formula, space group, theory, screening wavenumber [Å⁻¹]
InAsSe, Pbam, a fit to the RPA's screening (on r2SCAN's bands), 1.18
ZnAlON, Pmn21, a fit to the RPA's screening (on r2SCAN's bands), 1.41
Mg8Cd8OTe3Se12, C2, a fit to the RPA's screening (on r2SCAN's bands), 1.16
Hf3SnO8, P2, a fit to the RPA's screening (on r2SCAN's bands), 1.46
Ba4VN4, P-1, a fit to the RPA's screening (on r2SCAN's bands), 1.20
K2CdSnO4, Pmn21, a fit to the RPA's screening (on r2SCAN's bands), 1.29
Sc2MoO6, P42/mnm, a fit to the RPA's screening (on r2SCAN's bands), 1.40
SrHgS2, R-3m, a fit to the RPA's screening (on r2SCAN's bands), 1.16